Computed values

ordered Ga₀.₇₅Al₀.₂₅Sb (space group P4̄3m, no. 215) was studied in HSE06 + spin-orbit coupling, where its intrinsic carrier concentration ni at T = 600 K equals 6.6e+15 per cm³ and its intrinsic carrier concentration ni at T = 900 K equals 2e+17 per cm³.